Calculated properties

Ge3Si [Pmn21], +0.75% uniaxial strain along [001] by GFN1-xTB (tight binding) => energy relative to the unstrained cell 0.421 meV/atom, uniaxial stress, positive in tension 0.750 GPa
NaBeSb (sodium beryllium antimonide) [P6_3/mmc], biaxially strained by -2.4% in the (0001) plane by PBEsol+D3 => energy relative to the unstrained cell 13.61 meV/atom, mean in-plane stress, positive in tension -4.304 GPa
MgZnSn2O6 [R3], +1% biaxial strain in the (0001) plane by PBE+D3 => energy relative to the unstrained cell 2.394 meV/atom, mean in-plane stress, positive in tension 3.174 GPa
ordered InAs0.6Sb0.4 [I-4m2], biaxially strained by -2.4% in the (001) plane by MACE-MPA-0 (machine-learned potential) => energy relative to the unstrained cell 5.818 meV/atom, mean in-plane stress, positive in tension -1.213 GPa
GaAsP2Se6 [P21], +2% biaxial strain in the (100) plane by PBEsol => energy relative to the unstrained cell 1.743 meV/atom, mean in-plane stress, positive in tension 0.614 GPa
defect chalcopyrite CdGa2Se4 [I-4], +1.5% biaxial strain in the (001) plane by r²SCAN => energy relative to the unstrained cell 1.493 meV/atom, mean in-plane stress, positive in tension 0.605 GPa
ordered Hf0.5Zr0.5O2 [P-4m2], under uniaxial strain of +1.6% in the [001] direction by PBEsol => energy relative to the unstrained cell 2.337 meV/atom, uniaxial stress, positive in tension 4.572 GPa
PdNiGe2 (palladium nickel germanide) [Pmn2_1], under uniaxial strain of -2.4% in the [010] direction by PBEsol (remark: doubtful) => energy relative to the unstrained cell 3.921 meV/atom
Hf2N (hafnium nitride) [P4_2/mnm], biaxially strained by -1.2% in the (110) plane by PET-OMat-S (machine-learned potential) => energy relative to the unstrained cell 5.475 meV/atom, mean in-plane stress, positive in tension -4.727 GPa
TiGeO4 [P-421m], -0.75% biaxial strain in the (001) plane by CHGNet 0.3.0+D3(BJ) (machine-learned potential) => energy relative to the unstrained cell 1.066 meV/atom, mean in-plane stress, positive in tension -2.307 GPa
HfMoO5 (hafnium molybdenum oxide) [C2/m], under uniaxial strain of -1.6% in the [100] direction by PBE => energy relative to the unstrained cell 2.011 meV/atom, uniaxial stress, positive in tension -2.655 GPa
ordered BaZr0.5Ti0.5O3 [Fm-3m], biaxially strained by +1.6% in the (110) plane by PBEsol => energy relative to the unstrained cell 6.719 meV/atom, mean in-plane stress, positive in tension 5.130 GPa
SrTiGeO5 [P21/c], +2.4% biaxial strain in the (001) plane, other dimensions held by rigid-ion Morse (force field) (remark: doubtful) => energy relative to the unstrained cell 12.28 meV/atom, mean in-plane stress, positive in tension 5.892 GPa
Mo3Ru6Ni [P3m1], +0.5% uniaxial strain along [1-100] by PET-OMat-S (machine-learned potential) => energy relative to the unstrained cell -0.015 meV/atom, uniaxial stress, positive in tension 1.026 GPa
bcc Fe, +2.25% [110] uniaxial strain, lateral dimensions fixed by MEAM (force field) => energy relative to the unstrained cell 5.496 meV/atom, uniaxial stress, positive in tension 6.487 GPa
rutile TiO2 [P4_2/mnm], under uniaxial strain of +1% in the [001] direction by GFN1-xTB (tight binding) => energy relative to the unstrained cell 0.715 meV/atom, uniaxial stress, positive in tension 2.431 GPa